We ran DFT-r2SCAN on Cd2Rh3Sb (P-3m1) (on the lattice of Rh3Zn2Sb) and found that its mean distance to the nearest neighbour is 2.627 Å and its mean distance from the Cd site to its 14 nearest neighbours is 2.835 Å.
We ran DFT-HSE06 on Ag2SrS2 (I41/amd) (+2% uniaxial strain along [110], other dimensions held) and found that its mean distance to the nearest neighbour is 2.509 Å, its shortest distance from S to its first shell of neighbours is 2.388 Å and its longest distance from S to its first shell of neighbours is 2.388 Å.
When MoSeTe (R3m) (+3% biaxial strain in the (0001) plane, other dimensions held) is calculated with rev-vdW-DF2, the mean distance to the nearest neighbour is 2.632 Å, the shortest distance from Mo to its first shell of neighbours is 2.576 Å and the longest distance from Mo to its first shell of neighbours is 2.744 Å.
We ran DFT-r2SCAN on Pb4CdS2Se3 (Imm2) (on the lattice of CdHg4S2Se3) and found that its mean distance to the nearest neighbour is 2.596 Å and its mean distance from the Pb site to its 4 nearest neighbours is 2.672 Å.